First-principles data

transition-state theory on r2SCAN+rVV10 gives bis(cyclopentadienyl)dimethylhafnium adsorbed on a full inhibitor layer of aniline (bound by aniline → C6H6N* + ½ H2; 1.9 per nm²), less one molecule per cell, on bare Ru(0001) (1.57 nm² cell) (remark: not checked against measurements; with estimated vibrations) an Arrhenius E$_{a}$ for molecular desorption at 250 °C of 1.82 eV, a log10 of the desorption prefactor of the molecularly adsorbed species in s⁻¹ at 250 °C of 20.3, a log10 of the first-order rate constant for molecular desorption in s⁻¹ at 150 °C of -1.3, a log10 of the first-order rate constant for molecular desorption in s⁻¹ at 250 °C of 2.8 and a log10 of the first-order rate constant for molecular desorption in s⁻¹ at 350 °C of 5.6.
transition-state theory on rev-vdW-DF2//r2SCAN+rVV10 gives MoO2Cl2 adsorbed on a full inhibitor layer of octylphosphonic acid (bound by OctPO3H2 → PC8H18O3* + ½ H2; 5.9 per nm²), less one molecule per cell, on pristine Mo(110) (lateral cell area: 1.54 nm²) (remark: not checked against measurements; it binds more strongly between the inhibitors; the reference layer relaxed to a lower form; with estimated vibrations) an Arrhenius E$_{a}$ for molecular desorption at 400 °C of 0.61 eV, a log10 of the first-order rate constant for molecular desorption in s⁻¹ at 250 °C of 10.5, a log10 of the first-order rate constant for molecular desorption in s⁻¹ at 400 °C of 11.8 and a log10 of the first-order rate constant for molecular desorption in s⁻¹ at 550 °C of 12.6.
transition-state theory on r2SCAN+rVV10 gives bis(ethylcyclopentadienyl)ruthenium adsorbed on a full inhibitor layer of phenylphosphonic acid (bound by PhPO3H2 + OH* → PC6H6O3* + H2O; 3.4 per nm²), less one molecule per cell, on OH-terminated amorphous SiO$_{2}$ (4.1 OH nm⁻²) (lateral cell area: 1.45 nm²) (remark: not checked against measurements; one patch of a glass that a learned potential made; the slab has a lower form; with estimated vibrations) an Arrhenius E$_{a}$ for molecular desorption at 250 °C of 0.61 eV, a log10 of the desorption prefactor of the molecularly adsorbed species in s⁻¹ at 250 °C of 18.2, a log10 of the first-order rate constant for molecular desorption in s⁻¹ at 150 °C of 10.9 and a log10 of the first-order rate constant for molecular desorption in s⁻¹ at 250 °C of 12.3.
transition-state theory on ωB97M-V//r2SCAN+rVV10 gives bis(tert-butylimido)bis(dimethylamido)molybdenum adsorbed on OH-terminated amorphous HfO$_{2}$ (6.7 OH nm⁻²) (lateral cell area: 2.39 nm²) (remark: not checked against measurements; one patch of a glass that a learned potential made) an Arrhenius E$_{a}$ for molecular desorption at 250 °C of 1.73 eV, a log10 of the first-order rate constant for molecular desorption in s⁻¹ at 150 °C of 2.9, a log10 of the first-order rate constant for molecular desorption in s⁻¹ at 250 °C of 6.8, a log10 of the first-order rate constant for molecular desorption in s⁻¹ at 350 °C of 9.5 and a log10 of the first-order rate constant for molecular desorption in s⁻¹ at 450 °C of 11.4.